| Crystal | Space group | System | Functional | Remark | Initial-state contribution to the O 1s XPS binding-energy shift from the pristine crystal, averaged over 2 atoms 4.2 Å from the defect centre [eV] | Initial-state O 1s BE shift vs. pristine bulk (one atom, 5.9 Å from defect center) [eV] |
|---|---|---|---|---|---|---|
| InGaZnO4 | P2/m | Hf on In's site next to Zn on Ga's site, Ga and Zn ordered in rows, charge 0, on the In site with 6 O at 2.17 to 2.23 Å | DFT-r2SCAN | such values missed their lab check | 0.40 | 0.24 |